Calculated properties

| formula | symmetry | case | measured | method | remark | work function [eV] |
|---|---|---|---|---|---|---|
| La2Ni2In | P4/mbm | (100)-oriented surface, film thickness 7.5 Å | - | r²SCAN | - | 2.57 |
| Nb3Ni2 | I4/mmm | (110)-oriented surface, film thickness 4.5 Å | - | r²SCAN | - | 4.44 |
| SnGe3 | R-3 | (11-20)-oriented surface, film thickness 15.5 Å | - | BLYP | - | 4.25 |
| MnFe2Ni3 | P4/mmm | (101) surface, 4.8 Å film | - | SCAN+rVV10 | - | 4.42 |
| Sc2Cu2Sn | Cmmm | (110) surface, 7.9 Å film | - | r2SCAN+SOC | - | 3.29 |
| WMoC | P-3m1 | (10-10)-oriented surface, film thickness 5.3 Å | - | v2-sregTM | - | 3.92 |
| Mg3AuZn2 | P4/mmm | (110)-oriented surface, film thickness 4.7 Å | - | HSE | doubtful: the cells may differ in a second way, such as a distortion that only some of them made, so their differences needn't come from the stated change | 3.80 |
| LaYGa2 | P4/mmm | (110)-oriented surface, film thickness 15.3 Å | - | r²SCAN | - | 3.21 |
| Ru2IrO6 | P-3m1 | (10-10)-oriented surface, film thickness 11.9 Å | - | GGA-PBEsol | - | 5.58 |
| Hf3S2SeTe3 | P31m | two-dimensional (2D) nanosheet, 2-layer slab | - | LDA | doubtful | 4.97 |
| Sc5Co4Cu | P4/mmm | (110) surface, 6.5 Å film | - | HISS | - | 3.56 |
| MnFe2Ni | P3m1 | (11-20)-oriented surface, film thickness 7.3 Å | - | LDA | - | 3.90 |
| Ca2BiS | R-3m | (11-20) surface, 8.0 Å film | - | GGA-PBEsol | - | 3.27 |
| Fe4Pd4Ni | I4/mmm | (001)-oriented surface, film thickness 7.2 Å | - | SOGGA | - | 4.54 |
| Cu3Al4 | R-3m | (11-20)-oriented surface, film thickness 5.6 Å | - | r²SCAN | - | 4.29 |
| CuAl8 | I4/mmm | (100) surface, 8.4 Å film | - | rev-vdW-DF2 | - | 3.85 |
| FeIr2 | C2/m | (100)-oriented surface, film thickness 14.0 Å | - | HSE | not the ground state; doubtful | 4.80 |
| PbSnTe2 | R-3m | (11-20) surface, 6.7 Å film | - | r²SCAN | - | 4.26 |
| Pt2AgZn2 | P4/mbm | (101)-oriented surface, film thickness 10.5 Å | - | HSE | - | 4.33 |
| Pd4Au4Bi | I4/mmm | (100)-oriented surface, film thickness 8.7 Å | - | r²SCAN | - | 4.67 |
| Zr6PdSe2 | - | film, in (10-10) orientation,, thickness: approx. 13 Å, indexing: ordered cell, substitution: Ti for outermost Zr | - | GGA-PBEsol | - | 3.49 |
| TaW2Mo | P4mm | (110)-oriented surface, film thickness 9.0 Å | - | SG4 | - | 4.64 |
| Fe2GeSi | P4/mmm | (110)-oriented surface, film thickness 9.9 Å | - | GGA-PBEsol | - | 4.85 |
| ScTe2 | Immm | (001) surface, 13.5 Å film | - | BEEF-vdW | - | 5.28 |
| LaPdGe2Si | - | film, in (100) orientation,, around 11 Å in thickness, indices relative to the ordered structure's axes | - | rev-vdW-DF2 | - | 3.97 |
| Y5CuIn4 | P4/mmm | (110)-oriented surface, film thickness 4.9 Å | - | WC | - | 2.64 |
| SrAgIn2Sn | I4mm | (100)-oriented surface, film thickness 4.6 Å | - | GGA-PBEsol | - | 3.98 |
| Se | Cmcm | (110)-oriented surface, film thickness 8.7 Å | Se (phase not stated): work function = 5.9 eV (clean surface in vacuum) | PBEsol+D3(BJ) | doubtful | 4.77 |
| TaAuAl | P4/nmm | (001)-oriented surface, film thickness 8.7 Å | - | r2SCAN+SOC | - | 4.53 |
| NbMoAl6 | C2/m | (010)-oriented surface, film thickness 9.7 Å | - | r²SCAN | - | 4.48 |
| Mg2CuAl | - | film, in (0001) orientation,, around 13 Å in thickness, indices relative to the ordered structure's axes | - | HLE17 | - | 3.27 |
| WPd4Au | Pmmm | (110)-oriented surface, film thickness 6.8 Å | - | HSE | - | 5.05 |